Calculated properties

## silicon diselenide in I4/mcm, no. 140, Se vacancy (V_Se)
r²SCAN+rVV10 with HSE06 band edges results
zero-phonon line (ZPL) for hole capture at q = -1: 2.33 eV
Franck–Condon relaxation energy on hole trapping by the -1 charge state: 0.43 eV
average phonon energy for hole capture in charge state -1: 26 meV
Huang–Rhys factor S (lower bound, hole capture, q = -1): 16.7
classical barrier for nonradiative hole capture in charge state -1: 2.11 eV
emission maximum assuming radiative hole capture by a center of charge -1: 1.90 eV

## C2AS(100) in P2₁, no. 4, terminated by half a layer of Ca over Ca
r²SCAN results
azimuthally averaged tensile surface stress: -2.1 N/m

## ordered Mg₀.₂₅Hg₀.₂₅Cd₀.₅Se in I-42m, no. 121, Hg vacancy (V_Hg), growth conditions giving the lowest defect formation energy
r²SCAN+rVV10 with HSE06 band edges results
defect formation energy at the valence band maximum (q = +4): 2.17 eV
defect formation energy at the valence band maximum (q = +3): 1.78 eV
defect formation energy at the valence band maximum (q = +2): 1.51 eV
defect formation energy at the valence band maximum (q = 0): 2.44 eV
defect formation energy at the valence band maximum (q = -1): 2.70 eV
defect formation energy at the valence band maximum (q = -2): 3.67 eV

## MgTi11O20 in Cm, (010) surface, ending in Ti2O2 over 2 O, from the bulk band edges
r²SCAN+U results
E_vac − E_CBM: 1.73 eV

## BaGeTeO₆ in P-6c2, no. 188, Ge-on-Te antisite (Ge_Te)
HSE06 results
transition level ε(+/-) measured from the VBM: 1.42 eV
transition level ε(+/-) measured down from the CBM: 3.52 eV
transition level ε(-/2-) measured from the VBM: 2.37 eV
transition level ε(-/2-) measured down from the CBM: 2.58 eV

## LuNiO3 in Imma, (010) surface, ending in LuO over O and, on the other side, ending in O over Ni
r²SCAN results
mean surface stress (f_xx + f_yy)/2 (tension positive): -0.3 N/m

## CaF2 in Fm-3m, interstitial H
HSE06 results
transition level ε(+/-) measured from the VBM: 6.04 eV
transition level ε(+/-) measured down from the CBM: 3.41 eV

## manganese gallium germanide Mn₂Ga₂Ge in C2/m, no. 12, (001) surface, terminated by Ga over Mn
r²SCAN results
work function φ: 4.43 eV